crystal, case, method, remark, "In 1s binding energy shift in the initial-state approximation, relative to the In mean in the pristine film [eV]", "ΔE_B(In 1s, initial state) with respect to the same site in the defect-free cell [eV]"
amorphous 3:1:2 indium-gallium-zinc oxide, "In atom (bonded to 6 O; 2.61 Å from the defect) at interstitial H (charge -1; as a hydroxyl; nearest metals Ga at 2.3 Å, In at 2.6 Å, In at 2.8 Å, In at 2.8 Å and Ga at 3.0 Å)", r²SCAN, "not checked against measurements; a learned potential made the glass; it may ionize in a larger cell; metals trap two of the electrons, and in HSE06 such forms are almost never as stable as charge +1; without the cell's charged background, about 0.2 eV higher per unit of positive charge; with the core hole its sign may differ", 0.08, -0.02
amorphous 5:1:6 indium-gallium-zinc oxide, "In atom (bonded to 5 O; 3.46 Å from the defect) at interstitial H (charge -1; as H on metal; nearest metals Zn at 1.6 Å, In at 2.0 Å, Zn at 2.4 Å, Zn at 2.6 Å and Zn at 3.2 Å)", r²SCAN, "not checked against measurements; a learned potential made the glass; usually not the lowest form at this charge; includes a lasting rearrangement of the glass; without the cell's charged background, about 0.2 eV higher per unit of positive charge; with the core hole its sign may differ", 0.51, 0.08